First-principles data

According to r2SCAN on r2SCAN+rVV10 geometries, a surface N atom (bonded to 2 Si, and to Al of the adsorbate; 0.3 Å below the adsorbate-free surface's top heavy atom) beside intact adsorbed AlMe2Cl on adsorbate-free β-Si3N4(0001) (coverage 0.67 per nm²) (remark: the surface is metastable, as it has a lower form; at best metastable, as a reacted form is lower) has a N Bader charge (ground state) of -2.31 e and a final-state partial charge on N from Bader analysis, including the charge of the core hole of -1.72 e.